Simulation summary

With PBEsol on HSE06 geometries, we obtain for an O vacancy with added 2 H (charge +4; 1.6 Å into the monoclinic HfO2 from the interface; nearest its centre are O at 2.1 Å, Hf at 2.1 Å and O at 2.2 Å) in a stack of monoclinic HfO2(001) on amorphous SiO2 (remark: atoms' shifts narrowly missed their lab check; one small model of the interface; the passivant doesn't stay bonded at the defect) an O 1s ΔBE due to the defect (initial state, single atom, r = 2.8 Å from the defect centre) of 1.57 eV, a Hf 4f ΔBE due to the defect (initial state, single atom, r = 3.0 Å from the defect centre) of 0.90 eV, a Hf 4f ΔBE due to the defect (initial state, single atom, r = 3.2 Å from the defect centre) of 0.96 eV, an initial-state contribution to the defect-induced O 1s binding-energy shift ΔE_B, averaged over 2 atoms at a distance of 3.4 Å from the defect center of 1.31 eV, a Hf 4f ΔBE due to the defect (initial state, single atom, r = 3.7 Å from the defect centre) of 1.44 eV and an O 1s ΔBE due to the defect (initial state, single atom, r = 3.8 Å from the defect centre) of 1.58 eV.
Calculations on an O vacancy (charge 0; 0.3 Å into the Si from the interface; nearest its centre are Si at 1.3 Å, Si at 1.4 Å and O at 2.1 Å) in a stack of SiO₂-covered Si(001) with PBEsol on HSE06 geometries (remark: atoms' shifts narrowly missed their lab check; one small model of the interface) yield an O 1s ΔBE due to the defect (initial state, single atom, r = 3.8 Å from the defect centre) of 0.01 eV, a Si 2p ΔBE due to the defect (initial state, single atom, r = 4.0 Å from the defect centre) of 0.08 eV and a Si 2p ΔBE due to the defect (initial state, single atom, r = 4.2 Å from the defect centre) of 0.01 eV.
With PBEsol on HSE06 geometries, we obtain for interstitial H (charge +1; 1.1 Å into the amorphous Al2O3 from the interface; nearest its centre are H at 0.0 Å, O at 1.0 Å and O at 1.9 Å) in a stack of amorphous Al2O3 on amorphous InGaZn4O7 (remark: atoms' shifts narrowly missed their lab check; one small model of the interface) an O 1s ΔBE due to the defect (initial state, single atom, r = 3.1 Å from the defect centre) of 0.26 eV, an initial-state contribution to the defect-induced O 1s binding-energy shift ΔE_B of an individual atom 3.2 Å from the defect center (algebraically lower of 2 distinct shifts at that distance) of 0.32 eV, a defect-induced ΔE_B(O 1s) (initial state, one atom 3.2 Å from the defect center, higher of 2 distinct values there) of 0.47 eV and an O 1s ΔBE due to the defect (initial state, single atom, r = 3.3 Å from the defect centre) of 0.39 eV.